Calculated properties

At the r²SCAN level, NbZrCAs (P-3m1, No. 164) shows a computed band-gap energy of 0.0 eV.